Task: estimate the DFT-r2SCAN result for trigonal Nb$_{3}$V$_{8}$Mo (space group P3m1).
Answer: unscreened Drude ħω_p 2.88 eV, smallest principal Drude plasma energy ħω_p 2.14 eV, lowest plasmon energy 10.23 eV, total solar absorptance of an opaque surface 37 %, T$_{vis}$ of a 10 nm film 11 % and hyperbolic window width 0.00 eV

Task: estimate the DFT-r2SCAN result for Nb2Ru5CuB2 (space group P4/mbm).
Answer: unscreened Drude ħω_p 3.43 eV, smallest principal Drude plasma energy ħω_p 2.67 eV, lowest plasmon energy 23.89 eV, total solar absorptance of an opaque surface 42 %, T$_{vis}$ of a 10 nm film 13 % and hyperbolic window width 0.00 eV

Q: What does DFT-r2SCAN give for hexagonal Nb$_{4}$GeB$_{2}$P (space group P$\bar{6}$m2)?
A: The unscreened Drude ħω_p is 3.62 eV, the smallest principal Drude plasma energy ħω_p is 2.83 eV, the lowest plasmon energy is 20.70 eV, the total solar absorptance of an opaque surface is 48 %, the T$_{vis}$ of a 10 nm film is 24 % and the hyperbolic window width is 0.00 eV.

Task: estimate the DFT-r2SCAN result for orthorhombic Zn$_{3}$Al$_{2}$ (space group Fddd).
Answer: unscreened Drude ħω_p 9.41 eV, smallest principal Drude plasma energy ħω_p 7.45 eV, lowest plasmon energy 14.21 eV, localized surface plasmon resonance quality factor −ε$_{1}$/ε$_{2}$ at 633 nm 0.59, total solar absorptance of an opaque surface 18 % and T$_{vis}$ of a 10 nm film 6 %